First-principles data

When a (0 0 1)-oriented monoclinic BiMnCuSe3 surface (P21/m) (16.5 Å film) is calculated with HISS (remark: not the ground state), the ionization energy is 5.95 eV.
We ran HISS on the (100) surface of HfGeO4 (P-421m) (6.9 Å film) and found that its ionization energy is 9.47 eV.